{"compound": "wurtzite GaN", "space_group": "#186", "system": "Fᵢ-Li(Ga) associate, charge -2, spin 1/2, about Cs symmetry, nucleus: Ga with 4 N at 1.93 to 1.98 Å, 1.93 Å from the atom with the most spin, mean of 2 alike", "method": "r2SCAN on HSE06 geometries", "remark": "the isotropic part lacks core polarization; in a test radical the isotropic part was over 25% off the all-electron value", "⁶⁹Ga isotropic hyperfine coupling [MHz]": -78.7, "axial hyperfine coupling constant b of ⁶⁹Ga (with A∥ = a + 2b) [MHz]": -2.16}